Calculated properties

With harmonic transition-state theory on RPBE//rev-vdW-DF2, we obtain for Mo((CH3)3CN)2(N(CH3)2)2* → Mo((CH3)3CN)2(N(CH3)2)* + N(CH3)2* on Mo(321) at an O precoverage of 7.8 nm⁻² (cell cross-section 1.67 nm^2) (remark: the layer rearranges into a higher form than its reference, and a lower one may exist; may be too fast, as any rise to the separated fragments isn't counted) a log10 γ (reaction probability per gas-phase collision with the surface, no blocking by the layer, 300 °C) of -29.3.
With harmonic transition-state theory on optB88-vdW//rev-vdW-DF2, we obtain for Rh(acac)3(ads) → Rh(acac)2(ads) + acac(ads) on CH3-precovered Rh(211) (0.6 CH3/nm²) (1.78 nm² cell, acac: acetylacetonate) (remark: the same calculation in rev-vdW-DF2 missed its lab check on clean surfaces' barriers; any barrier to entering the layer is left out; DFT didn't follow the whole path; may be too fast, as any rise to the separated fragments isn't counted) a log10 γ (reaction probability per gas-phase collision with the surface, no blocking by the layer, 300 °C) of 0.0.
Calculations on the surface step Ir(acac)3* → Ir(CH3C(O)CC(CH3)O)(acac)2* + H* on a slab of Ir(211) carrying 5.5 preadsorbed CO per nm² (1.82 nm² cell, acac: acetylacetonate) with harmonic transition-state theory on r2SCAN+rVV10//rev-vdW-DF2 (remark: the same calculation in rev-vdW-DF2 missed its lab check on clean surfaces' barriers; any barrier to entering the layer is left out; may be too fast, as any rise to the separated fragments isn't counted) yield a log10 γ (reaction probability per gas-phase collision with the surface, no blocking by the layer, 300 °C) of 0.0.
Calculations on the reaction Ru(CO)4* → Ru(CO)3* + CO* on Ru(0001) precovered with 9.8 H per nm² (1.02 nm² cell) with harmonic transition-state theory on optB88-vdW//rev-vdW-DF2 (remark: the same calculation in rev-vdW-DF2 missed its lab check on clean surfaces' barriers; may be too fast, as any rise to the separated fragments isn't counted) yield a log10 γ (reaction probability per gas-phase collision with the surface, no blocking by the layer, 300 °C) of 0.0.